| compound | symmetry | system | functional | calculated largest energy gap near the Fermi level [eV] | calculated highest occupied to lowest unoccupied eigenvalue gap [eV] |
|---|---|---|---|---|---|
| Ga5Al2Sb7 | P1 | neutral antisite Sb on the Ga sublattice (site 2 of 3), 28 atoms per supercell | r²SCAN | 0.469 | 0.043 |